First-principles data

DFT-PBEsol gives the (010) AlAg2La8 surface (C2/m) (7.7 Å thick film) a calculated band gap of 0.00 eV.
DFT-HSE06 gives the (11-20) AgNa4I5 surface (R-3m) (8.9 Å thick film) a calculated band gap of 3.74 eV.
DFT-HSE06 gives Ti2Zr2Ca2SrBaO12 (R3m) a calculated band gap of 4.06 eV.
DFT-r2SCAN predicts that the (100) AgCs3F4 surface (Immm) (4.0 Å thick film) has a calculated band gap of 2.64 eV.
DFT-HSE06 predicts that the (11-20) Cu2CaS2 surface (P-3m1) (7.7 Å thick film) has a calculated band gap of 2.24 eV.
HISS gives the (0001) Sn8AgAu6 surface (R-3) (12.5 Å thick film) a calculated band gap of 0.00 eV.
DFT-HSE06 gives Nb2ZrHfN4 (P3m1) a calculated band gap of 0.00 eV.
DFT-HSE06 predicts that the (10-10) Bi2SnZr6 surface (P-62m) (13.3 Å thick film) has a calculated band gap of 0.00 eV.
HISS predicts that the (10-10) surface of FeCoNi2 (P-3m1) (4.3 Å film) has a calculated band gap of 0.00 eV.
HISS predicts that the (100) surface of CsCdAs (P4/nmm) (13.8 Å film) has a calculated band gap of 1.06 eV.
DFT (LDA) gives Sc3SeS2 (Immm) a calculated band gap of 0.00 eV.
DFT (LDA) gives Ti5IrGa2 (I4/mmm) a calculated band gap of 0.00 eV.